Computed values

Compound, Symmetry, System, Functional, Remark, Result
VSSe, P63mc, -, PW91, -, electronic density of states near the Fermi level (within about 0.2 eV) 0.787 states/eV per atom
Ge₂SiH, -, "atomically thin sheet, F-terminated in place of the outermost H", WC, -, theoretical band gap Eg 0.64 eV
MgZnGe₂O₆, "R3, No. 146", -, HSE06@PBE, -, theoretical largest energy gap near the Fermi level 4.528 eV; theoretical ε(lowest unoccupied) − ε(highest occupied) 4.528 eV
Mg₄GaBi, "R3̄m, No. 166", -, PET-MAD-S 1.6 (machine-learned potential), -, bulk modulus B0 43 GPa
Cd2SSe, P3m1, "neutral Se vacancy (site 1 of 2), 32-atom cell, from the pure elements", revPBE, doubtful: it includes the strain energy of another functional's geometry, E_form 2.02 eV
silver(II) oxide, "P4₂/mmc, No. 131", "(101) slab, thickness t = 11.1 Å", GGA-PBEsol, -, average nearest-neighbor distance 2.065 Å; distance between the top and bottom atomic planes of the slab 9.371 Å; minimum interatomic distance 2.033 Å
Ga₂PSb, "R3m, No. 160", "neutral Sb_P, 28 atoms per supercell, pure elements as reference", GGA-PBE, -, E_form 0.26 eV
Ni₃Sn₂Bi₂, "C2/m, No. 12", -, vdW-DF, doubtful: it includes the strain energy of another functional's geometry, heat of formation 0.16 eV per atom
Mo₃SeS₅, "Cm, No. 8", -, MACE-MPA-0+D3(BJ) (machine-learned potential), -, frequency of the lowest Γ-point optical mode (negative values denote imaginary frequencies) 148.4 cm⁻¹
Mg₂Zn₂Sn₃GeO₁₂, "R3, No. 146", -, MACE-MPA-0 (machine-learned potential), -, θD from the mean sound velocity 479.9 K
WMoS₂Se₂, "Cm, No. 8", -, PBE+D3(BJ), -, V/N 18.6 A^3/atom
SrInAs, "P3m1, No. 156", -, BLYP+D3, -, single-crystal elastic constant C13 26.33 GPa; single-crystal elastic constant C33 51.17 GPa; single-crystal elastic constant C44 26.48 GPa